When AuCu (phase not stated) is measured, the formation enthalpy is -4.46 kcal/mol, or -0.0967 eV/atom (298.15 K).
Task: estimate the r²SCAN result for AuCu (Pm-3m).
Answer: enthalpy of formation -0.05 eV atom⁻¹

Task: estimate the r²SCAN result for Sn2Sb2Te3Se2 (Cm).
Answer: mean interatomic distance between selenium and its 4 nearest neighbouring atoms 2.951 Å and mean interatomic distance between tellurium and its 4 nearest neighbouring atoms 3.073 Å

Task: estimate the r2SCAN+SOC result for NbPt2 (Immm).
Answer: enthalpy of formation -0.75 eV atom⁻¹

Task: estimate the HSE06 result for CdHg4Se2Te3 (I-4m2, No. 119).
Answer: enthalpy of formation -0.35 eV atom⁻¹

Task: estimate the PBEsol result for GaBNP (Pmc21, No. 26).
Answer: theoretical smallest direct gap 0.458 eV

Task: estimate the PBEsol result for Fe3Ag3O4 (R-3m) (remark: not the ground state).
Answer: mean atomic volume 14.2 Å^3/atom

Task: estimate the TPSS result for Pd2InTi (P4/mmm, No. 123).
Answer: enthalpy of formation -0.56 eV atom⁻¹

As measured, AuZn (Pm-3m) has a formation enthalpy of -46.1 kJ/mol (298 K).
Q: What does PBEsol give for AuZn (Pnma, No. 62)?
A: The enthalpy of formation is -0.17 eV atom⁻¹.

Task: estimate the PBEsol result for Li2AgAuTiS4 (I222, No. 23) (remark: without LO-TO splitting).
Answer: highest Γ-point phonon frequency 414 cm-1

Q: What does SCAN give for HfWMo2Se8 (C2, No. 5) (remark: doubtful: it includes the strain energy of another functional's geometry)?
A: The enthalpy of formation is -0.70 eV atom⁻¹.

Task: estimate the PET-OMat-S (machine-learned potential) result for Mg2HgZnSe4 (Pmm2, No. 25).
Answer: enthalpy of formation -0.84 eV atom⁻¹

Q: What does r²SCAN give for Ba2SiSe5 (Cm)?
A: The enthalpy of formation is -1.41 eV atom⁻¹.

Q: What does LAK give for In2Ga3AlP6 (P-4m2, No. 115) (same cell size and shape as In2Ga3AlAs6)?
A: The theoretical band gap is 1.48 eV.

Q: What does PBEsol give for Cd6Zn2SSe7 (P3m1, No. 156) (under biaxial strain of +3% in the (0001) plane)?
A: The energy relative to the unstrained structure is 12.61 meV/atom and the mean in-plane normal stress in the tension-positive convention is 2.497 GPa.

Task: estimate the r²SCAN result for Ru2Cu3 (I4/mmm, No. 139).
Answer: mass per unit volume 10.46 g/cc, average nearest-neighbour interatomic distance 2.535 Å, a 2.535 Å, unit-cell parameter c 19.40 Å and mean bond length between the Cu site and its 14 nearest neighbours 2.738 Å

Q: What does PBEsol give for Ta2WTiC4 (Amm2, No. 38) (remark: without LO-TO splitting)?
A: The highest Γ-point phonon frequency is 707 cm-1.

Task: estimate the PBEsol result for IrRhCu2 (P4mm, No. 99).
Answer: directionally averaged resistivity–mean free path product 8.782 10⁻¹⁶ Ω m², (ρλ)_ab 8.196 10⁻¹⁶ Ω m², ρ0λ along c 10.25 10⁻¹⁶ Ω m², Poisson's ratio (Hill) 0.303, speed of sound (longitudinal, polycrystalline) 5.188 km s⁻¹ and transverse sound velocity vt of the polycrystalline aggregate 2.758 km s⁻¹

Q: What does RPA@r2SCAN give for Ga2Al2N3As (Cmm2, No. 35)?
A: The enthalpy of formation is -0.62 eV atom⁻¹.

Q: What does N12 give for Hf2ZrNi4Sb4 (I-42m)?
A: The mean atomic volume is 19.2 Å^3/atom.

Task: estimate the PBEsol result for AlB4P4Sb (I-4, No. 82).
Answer: static dielectric constant ε0 11.5

Task: estimate the PBEsol result for K4Pd2Te3Se (Cm, No. 8).
Answer: bulk elastic modulus 25 GPa

Q: What does HSE06 give for LiYS2 (P-3m1, No. 164)?
A: The enthalpy of formation is -1.99 eV atom⁻¹.

Task: estimate the r²SCAN result for Ag2Cu (P4/nmm, No. 129).
Answer: density of states within about 0.2 eV of the Fermi energy 0.268 states/eV per atom

Q: What does PBEsol give for AlIn2Se2S2 (C2/m, No. 12)?
A: The density of states within about 0.4 eV of the Fermi energy is 0.214 states/eV per atom, the G_VRH is 30.32 GPa, the E_VRH is 76.65 GPa, the largest normal-mode wavenumber at the simulation cell's Brillouin-zone center is 272.2 cm-1, the mixing enthalpy with respect to C2/m In3Se2S2 and C2/m Al3Se2S2 is 32.25 meV/atom and the Poisson's ratio (Hill) is 0.264.

Q: What does r²SCAN give for GeSi2C2Sn (I-4m2, No. 119)?
A: The enthalpy of formation is 0.42 eV atom⁻¹.

Task: estimate the HSE12s result for TiSiC2 (P-4m2, No. 115).
Answer: theoretical band gap 1.03 eV

Q: What does SG4 give for In2GaAsSb2 (P3m1, No. 156) (under biaxial strain of -0.75% in the (0001) plane)?
A: The lowest zone-centre optic mode frequency (negative when imaginary) is 20.75 cm-1.

Task: estimate the r²SCAN result for InAl3N3As (R3m, No. 160) (under biaxial strain of -0.75% in the (0001) plane).
Answer: (0001) out-of-plane strain 0.483 %

Q: What does HSE06 give for CaTaNbO6 (Cm)?
A: The theoretical band gap is 5.42 eV.

Q: What does LDA give for K2PbSnAs2 (P3m1, No. 156) (remark: without LO-TO splitting)?
A: The highest Γ-point phonon frequency is 216 cm-1.

Q: What does r²SCAN give for ZrTi3Ge2 (I4mm, No. 107)?
A: The a is 3.751 Å, the unit-cell parameter c is 14.67 Å, the mass per unit volume is 6.117 g/cc and the average nearest-neighbour interatomic distance is 2.698 Å.

Task: estimate the rVV10 result for CaGe3S4 (Pm, No. 6).
Answer: lowest zone-centre optic mode frequency (negative when imaginary) 35.31 cm-1